Compound, Symmetry, System, Theory, Result
ordered In0.2Al0.8N, "I-4, #82", "(100) surface, d_slab = 10.6 Å", r²SCAN+SOC, E_surf 3.61 J/m2
TiNi4Al5, P4/mmm, -, PBEsol, volume per atom 12.5 Å3/atom